DFT results

1. HfPtPdCu (I-4m2), (100) surface, 5.9 Å film: HSE E_vac − E_F 4.3 eV
2. Ca5MgS6 (C2/m): r²SCAN unit-cell parameter a 6.892 Å, unit cell dimension b 11.94 Å, lattice parameter c 6.888 Å, D_calc 2.592 g/cm3, average nearest-neighbor distance 2.758 Å, interaxial angle β in the conventional cell 109.5 °
3. (001)-oriented Pd8AuZn2 surface (C2/m), 11.8-Å-thick slab: HISS E_vac − E_F 4.7 eV
4. TaNbP2 (Pc), neutral P interstitial, 32-atom cell, from the pure elements: PET-MAD-S 1.6 (machine-learned potential) defect formation energy 3.6 eV
5. LiAuHg4In2S8 (Pm): HSE theoretical band gap 1.7 eV
6. (110)-oriented ScZrIrAg surface (F-43m), 4.7-Å-thick slab: HSE theoretical band gap 0.0 eV
7. Au2Ag (I4/mmm), neutral B interstitial (B_i), 27-atom host supercell: GGA-PBEsol average DOS within approximately ±0.4 eV of the Fermi level 0.302 states/eV per atom
8. HfRh2Ga (I4/mmm), Ni substitutional on Rh (Ni_Rh), 1/16 substitution: r²SCAN unit-cell parameter a 4.185 Å, lattice parameter c 6.945 Å, average distance from the dopant site to its 12 nearest neighbors 2.779 Å, change in cell volume per atom -0.516 %